First-principles data

elementary step HI_ad → H_ad + I_ad on the Rh(111) surface in the presence of 9.9 coadsorbed CO per nm², 1.01 nm² surface supercell
functional: optB88-vdW//rev-vdW-DF2
remark: the same calculation in rev-vdW-DF2 missed its lab check on clean surfaces' barriers; any barrier to entering the layer is left out
energy of the transition state relative to the gas-phase reactant: 0.00 eV

reaction RuCp2* → Ru(Cp)* + (Cp)* on Ru(10-15) precovered with 8.9 CO per nm², 1.69 nm² surface supercell
functional: RPBE//rev-vdW-DF2
remark: the saddle has no imaginary mode on a rigid slab; any barrier to entering the layer is left out
energy of the transition state relative to the gas-phase reactant: 3.91 eV